{"formula": "reaction RuO4* → RuO3* + O* on Al-terminated RuAl(100) precovered with 2.8 CH3CH(CH2)CH3 per nm²", "case": "1.07 nm² cell", "xc": "harmonic transition-state theory on rev-vdW-DF2", "remark": "this method missed its lab check on clean surfaces' barriers; the surface itself rearranges; the layer rearranges into a higher form than its reference, and a lower one may exist; the barrier may be too high, as the path starts above the reactants' lowest state; no saddle, and the path may rise further; may be too fast, as any rise to the separated fragments isn't counted", "base-10 logarithm of the forward reaction rate constant in s⁻¹ at 200 °C": 6.1, "base-10 logarithm of the forward reaction rate constant in s⁻¹ at 300 °C": 7.4, "base-10 logarithm of the forward reaction rate constant in s⁻¹ at 400 °C": 8.3}
{"formula": "the reaction CH3CH2CH2C* → CH3CH2CHC* + H* on Si-terminated NbSi2(10-12)", "xc": "harmonic transition-state theory on RPBE//rev-vdW-DF2", "base-10 logarithm of the forward reaction rate constant in s⁻¹ at 200 °C": 2.4, "base-10 logarithm of the forward reaction rate constant in s⁻¹ at 300 °C": 4.2, "base-10 logarithm of the forward reaction rate constant in s⁻¹ at 400 °C": 5.4, "common logarithm of the rate constant of the back reaction in s⁻¹ per site, at 300 °C and unit coverages": 5.4}
{"formula": "surface reaction CH₂CC_ads → CHCC_ads + H_ads on single-crystal Ni(111)", "xc": "harmonic transition-state theory on RPBE//rev-vdW-DF2", "base-10 logarithm of the forward reaction rate constant in s⁻¹ at 200 °C": 2.8, "base-10 logarithm of the forward reaction rate constant in s⁻¹ at 300 °C": 4.6, "base-10 logarithm of the forward reaction rate constant in s⁻¹ at 400 °C": 5.8, "common logarithm of the rate constant of the back reaction in s⁻¹ per site, at 300 °C and unit coverages": 6.7}
{"formula": "reaction Rh(cyclo[CCHCHCHCH])(C2H4)2* → Rh(C2H4)2* + cyclo[CCHCHCHCH]* on Si-terminated MnP-type RhSi(011) (axes b < a < c)", "xc": "harmonic transition-state theory on optB88-vdW//rev-vdW-DF2", "remark": "the same calculation in rev-vdW-DF2 missed its lab check on barriers; the saddle has no imaginary mode on a rigid slab; the barrier may be too low, as DFT didn't follow the whole path", "base-10 logarithm of the forward reaction rate constant in s⁻¹ at 200 °C": 3.7, "base-10 logarithm of the forward reaction rate constant in s⁻¹ at 300 °C": 5.2, "base-10 logarithm of the forward reaction rate constant in s⁻¹ at 400 °C": 6.2, "common logarithm of the rate constant of the back reaction in s⁻¹ per site, at 300 °C and unit coverages": 1.4}